Computed values

## tetragonal BaNi$_{2}$P$_{2}$ (I4/mmm, No. 139), +2% biaxial strain parallel to (001), zero out-of-plane strain
PET-OMat-S (machine-learned potential) results
energy relative to the unstrained structure: 7.428 meV atom⁻¹
mean in-plane stress (negative in compression): 3.112 GPa

## InGaP2 (P3m1)
PET-OMat-S+D3(BJ) (machine-learned potential) results
V/N: 22.8 Å³ per atom

## tetragonal BrI$_{2}$Rb$_{3}$ (P4/mmm, No. 123)
PBEsol results
lowest Γ-point phonon frequency excluding acoustic modes (imaginary reported as negative): 27.31 1/cm
orientationally averaged electronic relative permittivity ε$_{r}$,∞: 3.260

## tetragonal Hf$_{2}$O$_{8}$SiZr (I$\bar{4}$m2, No. 119)
PBE results
formation energy from the elements: -3.23 eV/atom